[r²SCAN with semicore states] low-density amorphous InGaZnO4 (5.53 g/cm³), O atom (bonded to 1 In and 2 Ga at 1.85 to 2.20 Å), defect-free, melt-quenched sample 3 (remark: such values missed their lab check; a learned potential made the glass): quadrupole coupling C_Q of ¹⁷O = 5.53 MHz
[r²SCAN+rVV10] methylated amorphous SiO2 (a model of SiOCH), with 2.8 Si-CH3 and 1.4 OH per nm², reaction [C4H7O2]* + Ru(tmm)(CO)3 → [C4H7O2]Ru(tmm)(CO)2* + CO (Ru(tmm)(CO)3 = tricarbonyl(trimethylenemethane)ruthenium) at a full inhibitor layer of butanoic acid (bound by nPrCOOH + OH* → C4H7O2* + H2O; 0.7 per nm²), 1.45 nm² cell (remark: an unconfirmed saddle; one patch of a glass that a learned potential made; the slab may have a lower form): Bader charge of the reacting O atom at the transition state = -1.22 e, Bader charge of the reacting Ru atom at the transition state = 0.89 e, Bader charge of the reacting C atom at the transition state = 1.12 e